Calculated properties

PdRaZn (P4/nmm, tetragonal) was studied in r²SCAN, where its E_form equals -0.40 eV atom⁻¹.
gamma-chromium oxyhydroxide (Cmc21, orthorhombic) was studied in r²SCAN+U+rVV10, where its E_form equals -1.91 eV atom⁻¹. Experiment gives Cr2O3(H2O) (phase not stated) a formation enthalpy of -358 kcal/mol (298 K).
HTc2 (P-3m1, trigonal) was studied in r²SCAN+rVV10, where its E_form equals -0.10 eV atom⁻¹.
Within r²SCAN+rVV10, As2K2Si (Ibam, orthorhombic) is found to have an E_form of -0.58 eV atom⁻¹.
Na2SO4 (sodium sulphate) (Cmcm, orthorhombic) was studied in r²SCAN, where its E_form equals -1.97 eV atom⁻¹. Experimentally, Na2SO4 (Cmcm) has a formation enthalpy of -330.9 kcal/mol, or -2.0499 eV/atom (III, 298 K).
Within GGA-PBE, rock-salt ScC (Fm-3m) is found to have an E_form of -0.15 eV atom⁻¹.
Within r²SCAN, CCaF4Y2 (R-3m, rhombohedral) is found to have an E_form of -3.27 eV atom⁻¹.
omeiite (As2Os) was studied in r²SCAN+rVV10, where its E_form equals -0.29 eV atom⁻¹.
Within r²SCAN+rVV10, Sc2RuIn (P4/mmm) is found to have an E_form of -0.66 eV atom⁻¹.
Within r²SCAN, Os2W (C2/m, monoclinic) is found to have an E_form of 0.01 eV atom⁻¹.
Ba2ScGaO5 (Cmcm) was studied in r²SCAN, where its E_form equals -3.04 eV atom⁻¹.
InO8RbW2 (P-3m1, trigonal) was studied in r²SCAN, where its E_form equals -2.25 eV atom⁻¹.